Q: What does transition-state theory on HSE06-D3(BJ)//r2SCAN+rVV10 give for the reaction Cl* + Hf(NMe2)4 → NMe2* + HfCl(NMe2)3 (Hf(NMe2)4 = tetrakis(dimethylamido)hafnium) on chlorinated m-HfO$_2$($\bar{1}$11) (2.3 terminal Cl/nm², 6.9 bridging Cl/nm²) (1.31 nm² supercell, gas pressure 10 Pa) (remark: not checked against measurements; includes the strain of a crowded layer)?
A: The Arrhenius desorption energy E$_{des}$ of the gaseous product, T = 250 °C is 0.70 eV and the base-10 logarithm of the product desorption rate constant in s⁻¹ at 250 °C is 11.1.